Computed values

InGa2Al2As5 [R3m], (11-20) surface, 4.1 Å film by GGA-PBEsol → nearest-neighbor distance averaged over all atoms 2.422 Å, separation of the film's two opposite outermost atomic planes 2.891 Å, minimum atomic pair distance r_min 2.397 Å
Hf2S3Se [Cm], sheet, 1 layer by r2SCAN+D3(BJ) → nearest-neighbor distance averaged over all atoms 2.561 Å, thickness d from the bottommost to the topmost atom 3.033 Å, unit cell dimension a 3.668 Å, unit-cell edge length b 6.346 Å
gadolinium orthogallate [C2/m], (001) surface plane, 17.3 Å thick by GGA-PBEsol → nearest-neighbor distance averaged over all atoms 1.951 Å, separation of the film's two opposite outermost atomic planes 16.17 Å, minimum atomic pair distance r_min 1.776 Å
InGaAlP3 [Imm2], (010) surface plane, 4.0 Å thick by GGA-PBEsol → nearest-neighbor distance averaged over all atoms 2.327 Å, separation of the film's two opposite outermost atomic planes 3.295 Å, minimum atomic pair distance r_min 2.283 Å
LuScSbBi [R3m], (11-20) surface, 8.6 Å film by GGA-PBE → nearest-neighbor distance averaged over all atoms 2.933 Å, separation of the film's two opposite outermost atomic planes 7.024 Å, minimum atomic pair distance r_min 2.844 Å
copper indium ditelluride [I-42d], (110) surface plane, 6.5 Å thick by GGA-PBEsol → nearest-neighbor distance averaged over all atoms 2.581 Å, separation of the film's two opposite outermost atomic planes 4.770 Å, minimum atomic pair distance r_min 2.505 Å
Cu2Sb-type manganese aluminum germanide, (100) surface plane, 9.6 Å thick by GGA-PBEsol → nearest-neighbor distance averaged over all atoms 2.477 Å, separation of the film's two opposite outermost atomic planes 8.018 Å, minimum atomic pair distance r_min 2.435 Å
Ta2NbN3, (10-10) surface slab, about 14 Å thick, orientation given in the ordered crystal's axes, with phosphorus in place of the outermost nitrogen by GGA-PBEsol → nearest-neighbor distance averaged over all atoms 2.130 Å, thickness d from the bottommost to the topmost atom 14.06 Å, distance from a substituted site to the nearest host atom in the film 2.529 Å
ordered Cd0.5Zn0.5Te [P3m1], (11-20) surface plane, 8.8 Å thick by GGA-PBEsol → nearest-neighbor distance averaged over all atoms 2.633 Å, separation of the film's two opposite outermost atomic planes 7.361 Å, minimum atomic pair distance r_min 2.562 Å
hexagonal close-packed titanium, (10-10) surface plane, 10.2 Å thick by GGA-PBE → nearest-neighbor distance averaged over all atoms 2.844 Å, separation of the film's two opposite outermost atomic planes 8.299 Å, minimum atomic pair distance r_min 2.835 Å
HfSn3Se8 [P-3m1], sheet, 1 layer by PBE+D3(BJ) → nearest-neighbor distance averaged over all atoms 2.703 Å, thickness d from the bottommost to the topmost atom 3.216 Å, unit cell dimension a 7.609 Å
ordered Hf0.5Ti0.5O2 [P21/m], (010) surface plane, 3.6 Å thick by GGA-PBE → nearest-neighbor distance averaged over all atoms 1.875 Å, separation of the film's two opposite outermost atomic planes 2.572 Å, minimum atomic pair distance r_min 1.806 Å
RuIrGe2 [Pmn21], (010) surface, 11.8 Å film by GGA-PBEsol → nearest-neighbor distance averaged over all atoms 2.477 Å, separation of the film's two opposite outermost atomic planes 10.84 Å, minimum atomic pair distance r_min 2.447 Å
CaCd2As2 [P-3m1], (11-20) surface plane, 4.5 Å thick by GGA-PBE → nearest-neighbor distance averaged over all atoms 2.744 Å, separation of the film's two opposite outermost atomic planes 2.550 Å, minimum atomic pair distance r_min 2.691 Å
BiSbTe3 [P2/m], atomically thin sheet, 1L by PBE+D3(BJ) → nearest-neighbor distance averaged over all atoms 3.037 Å, thickness d from the bottommost to the topmost atom 7.536 Å, unit cell dimension a 4.289 Å, unit-cell edge length b 7.458 Å
MoSeTe [Pnma], atomically thin sheet, thickness of 3 layers by r2SCAN+D3(BJ) → nearest-neighbor distance averaged over all atoms 2.589 Å, thickness d from the bottommost to the topmost atom 17.66 Å, mean interlayer distance 6.956 Å
Ta2WMo2 [Fmmm], (010) surface, 6.8 Å film by GGA-PBEsol → nearest-neighbor distance averaged over all atoms 2.700 Å, separation of the film's two opposite outermost atomic planes 4.623 Å, minimum atomic pair distance r_min 2.664 Å
PdAu2 [I4/mmm], (001) surface, 6.0 Å film by GGA-PBE → nearest-neighbor distance averaged over all atoms 2.827 Å, separation of the film's two opposite outermost atomic planes 3.838 Å, minimum atomic pair distance r_min 2.827 Å
LaY3P4 [I4/mmm], (100) surface plane, 5.8 Å thick by GGA-PBE → nearest-neighbor distance averaged over all atoms 2.779 Å, separation of the film's two opposite outermost atomic planes 3.208 Å, minimum atomic pair distance r_min 2.752 Å
ordered In0.2Ga0.6Al0.2As [Imm2], (010) surface plane, 4.1 Å thick by GGA-PBEsol → nearest-neighbor distance averaged over all atoms 2.421 Å, separation of the film's two opposite outermost atomic planes 3.324 Å, minimum atomic pair distance r_min 2.393 Å
PtNiSi2 [P4mm], (110) surface, 6.9 Å film by r²SCAN → nearest-neighbor distance averaged over all atoms 2.350 Å, separation of the film's two opposite outermost atomic planes 4.742 Å, minimum atomic pair distance r_min 2.304 Å
indium gallium zinc oxide [R3m], (11-20) surface plane, 6.6 Å thick by r²SCAN → nearest-neighbor distance averaged over all atoms 1.932 Å, separation of the film's two opposite outermost atomic planes 5.197 Å, minimum atomic pair distance r_min 1.842 Å
TiVGeSi3 [C2], (100) surface, 4.2 Å film by GGA-PBE → nearest-neighbor distance averaged over all atoms 2.506 Å, separation of the film's two opposite outermost atomic planes 2.712 Å, minimum atomic pair distance r_min 2.475 Å
LaNi2B2C [I4/mmm], (100) surface, 5.6 Å film by GGA-PBEsol → nearest-neighbor distance averaged over all atoms 1.847 Å, separation of the film's two opposite outermost atomic planes 3.955 Å, minimum atomic pair distance r_min 1.462 Å